{"compound": "gas-phase dissociation SbCl2(NEtMe) → SbCl(NEtMe) + Cl", "method": "CCSD(T)//ωB97X-D3(BJ)", "remark": "not checked against measurements", "BDE at 0 K [eV]": 3.51}
{"compound": "gas-phase dissociation NbPhF4 → NbPhF3 + F", "method": "ωB97M-V//ωB97X-D3(BJ)", "remark": "not checked against measurements", "BDE at 0 K [eV]": 5.32}
{"compound": "gas-phase dissociation Mo(vtms)(CO)4 → Mo(vtms)(CO)3 + CO", "system": "vtms: vinyltrimethylsilane", "method": "ωB97M-V//ωB97X-D3(BJ)", "remark": "not checked against measurements; a structure keeps a stray imaginary mode", "BDE at 0 K [eV]": 1.15}
{"compound": "the gas-phase dissociation W(CO)5(SMe2) → W(CO)5 + Me2S", "method": "PBE0-D3(BJ)//ωB97X-D3(BJ)", "remark": "not checked against measurements", "BDE at 0 K [eV]": 1.66}